Within HSE06, AlSc$_{3}$N$_{4}$ (No. 10) is found to have a computed E$_{g}$^dir of 1.267 eV.
Ag$_{6}$AsPS$_{6}$ (No. 146) (at p = 0.5 GPa) was studied in r2SCAN, where its orientationally averaged effective hole mass (harmonic average) equals 0.548 m_0.